Calculated properties

formula & case & method & remark & excess stress per surface in the direction of the 5.04 Å cell edge (positive values tensile) [N/m] & half the slab's total excess 2D stress perpendicular to the 5.04 Å lattice vector (tensile positive) [N/m] & per-face excess shear stress magnitude along the 5.04 Å cell vector [N/m] \\
\hline
freestanding (001)-oriented Hf0.5Zr0.5O2 thin film 6 cation layers thick, cut from the ferroelectric orthorhombic Pca2_1 phase & polar c axis, alternating Hf and Zr planes, 1 H2O adsorbed on each surface per 26 Å² cell, surfaces labeled by the as-cut polarization & r2SCAN+rVV10 & not checked against measurements; the film left that phase as it relaxed, and what it became depends on the search & -2.70 & 4.55 & 1.23 \\